Simulation summary

low-density amorphous structure of InGaZnO4 at 4.75 grams per cubic centimetre, O atom (neighbours Ga at 1.83 Å (which has 3 O), In at 2.06 Å (6 O), In at 2.13 Å (5 O); 2.73 Å from the defect) at an O vacancy holding two H (charge 0; as two H on metals; the missing O was bonded to 1 In, 1 Ga and 1 Zn; nearest metals Ga at 2.0 Å, Zn at 2.2 Å, In at 2.2 Å, Ga at 3.0 Å and Zn at 3.7 Å); LAK on r2SCAN geometries (remark: such values missed their lab check; a learned potential made the glass); ¹⁷O quadrupolar coupling constant C_Q: 4.35 MHz; EFG asymmetry parameter η: 0.46